MgO, (Ti_Mg + Li_Mg) complex, charge 0, spin 1/2, about Cs symmetry, nucleus: Mg with 6 O at 2.07 to 2.13 Å, 2.96 Å from the atom with the most spin, mean of 2 alike by DFT-HSE06 (remark: the isotropic part lacks core polarization) => ²⁵Mg principal hyperfine coupling constant of smallest magnitude -0.32 MHz, intermediate-magnitude principal value of the ²⁵Mg hyperfine tensor -0.33 MHz, ²⁵Mg HFC principal component A_ii (largest in magnitude) -0.82 MHz